First-principles data

With r2SCAN meta-GGA, we obtain for Ru3Ir (space group No. 194) a bulk modulus B of 352 GPa. With r2SCAN meta-GGA, we obtain for Mg4Ga5 (space group No. 12) a bulk modulus B of 54 GPa.